Calculated properties

AlBAs2 (space group R3m), -3% uniaxial strain along [1-100]; PBEsol; lowest optical phonon at the zone centre (negative if imaginary) 81.51 cm⁻¹